CoOsTaO6 [P42nm]; DFT-r2SCAN; density ρ 8.82 g cm⁻³; cohesive energy of the solid 6.11 eV atom⁻¹
Rb₃GdF₆ [I4/m]; DFT-r2SCAN; density ρ 4.12 g cm⁻³; cohesive energy of the solid 4.65 eV atom⁻¹